DFT results

Compound & Symmetry & System & Functional & Remark & Result \\
\hline
Cu2PtMn & P4/mmm, #123 & neutral vacant Pt site, 32 atoms per supercell & LDA & - & density of states within about 0.4 eV of the Fermi level 0.525 states/eV per atom; spin polarisation near the Fermi level -41.23 %; net spin moment of the cell 34.72 μB; largest spin moment on one atom 3.718 μB \\
Mo5W2(001) & I4/mmm, #139 & 11.0-Å-thick slab & HSE06 & doubtful: it includes the strain energy of another functional's geometry & surface energy 3.75 J/m2 \\
Ru2SrO6 & P-31m, #162 & Si replacing O, doped with 5.56% silicon & revTPSS & doubtful: the moment doesn't fit the electron count, so bands are partly filled on this k-mesh & net spin moment of the cell 5.824 μB; largest spin moment on one atom 1.323 μB \\
Al2Au & - & (311)-oriented slab, ~13 Å thick & mBEEF & - & density of states within about 0.2 eV of the Fermi level 0.426 states/eV per atom \\
Pt3O4 & Pm-3n & (111) surface, 4.8 Å film & r2SCAN & - & density of states within about 0.2 eV of the Fermi level 1.200 states/eV per atom \\
RbMgBi & P4/nmm & neutral Mg vacancy, 24-atom cell & r2SCAN & doubtful: the moment doesn't fit the electron count, so bands are partly filled on this k-mesh & net spin moment of the cell 1.111 μB; largest spin moment on one atom 0.158 μB \\
AuLaSi(11-20) & P-6m2, #187 & 4.3-Å-thick slab & PBEsol & - & surface energy 1.39 J/m2 \\
ErIr2Si2 & I4/mmm & - & PBEsol & - & net moment 0.50 μB/atom \\
CaW2B6 & Immm & neutral B vacancy (3-fold site), 27-atom cell & PBEsol & - & density of states within about 0.4 eV of the Fermi level 0.309 states/eV per atom \\
Ag5CaF8 & I-4, #82 & - & r2SCAN & - & density of states within about 0.4 eV of the Fermi level 0.477 states/eV per atom \\
KH4MnO2Cl3 & P-1, #2 & - & HSE06 & - & computed widest gap near the Fermi level 5.078 eV; computed gap between filled and empty levels 5.078 eV; largest spin moment on one atom 4.589 μB \\
OsRuAl4 & Pmc21 & - & HSE06 & - & density of states within about 0.4 eV of the Fermi level 0.305 states/eV per atom \\
ZrCoGe & Pnma & (010) surface, 9.7 Å film & PBEsol & - & surface energy 2.38 J/m2 \\
PbScIO6 & P312, #149 & - & MACE-MPA-0 (machine-learned potential) & - & shear modulus (Hill average) 37.84 GPa; Young's modulus (Hill average) 98.54 GPa; elastic constant C11 164.5 GPa; elastic constant C12 87.67 GPa; elastic constant C13 42.94 GPa; elastic constant C33 106.5 GPa \\
Pb3Au & I-42m, #121 & Si replacing Pb (2-fold site), doped with 4.17% silicon & PBEsol & - & density of states within about 0.4 eV of the Fermi level 0.471 states/eV per atom \\
Zr2Hf2CN & Cmmm, #65 & - & HSE06 & - & density of states within about 0.2 eV of the Fermi level 0.372 states/eV per atom \\
Sn3PbS4 & Pm, #6 & - & GLLB-SC & - & mean electron mass 0.23 m_e \\
Zn3BeTe4(100) & I-42m, #121 & 14.9-Å-thick slab & HSE06 & - & surface energy 0.84 J/m2 \\
Mo2WS5Te & Cm, #8 & - & r2SCAN+D3(BJ) & - & mean spacing of the layers 6.457 Å \\
Al5AgCo4 & P4/mmm, #123 & - & r2SCAN & - & computed band gap 0.00 eV \\
Bi2AsTe & R-3m, #166 & neutral As on the Bi site, 32 atoms per supercell & PBEsol & - & density of states within about 0.4 eV of the Fermi level 0.487 states/eV per atom \\
Bi4RhLa2 & P-4m2, #115 & - & r2SCAN & - & density of states within about 0.4 eV of the Fermi level 0.680 states/eV per atom \\
AlCuCaBa & R3m, #160 & Zn replacing Al, on 1 of 7 sublattice sites & r2SCAN & - & lattice constant a 4.350 Å; lattice constant c 24.44 Å; mean distance from the doped site to its 3 nearest neighbours 2.534 Å; change in volume per atom -0.524 % \\
BiCdKCl6(11-20) & P312, #149 & 10.4-Å-thick slab & HSE06 & - & surface energy 0.17 J/m2 \\